DFT (r2SCAN) gives the fcc Ir(111) / 7 atomic planes of hcp Ru(0001) / fcc Ir(111) junction (listed from the bottom up, strained by up to 0.4%, close-packed rows parallel, the two leads twinned) (remark: an idealized interface) a net Bader charge per unit area of the lower Ir of -1.9 e/nm², an electrons lost per unit area by the Ru (Bader analysis, negative if gained) of 3.7 e/nm² and a Q_Bader/A of the upper Ir of -1.9 e/nm².